With r2SCAN, we obtain for Pd at the Σ7 (321)[-111] symmetric tilt grain boundary in fcc Cu (substituting on the most open Cu site, one solute atom per 0.96 nm²) (remark: this method missed its lab check) an E_seg relative to a substitutional site in bulk Cu (negative if bound) of -0.31 eV.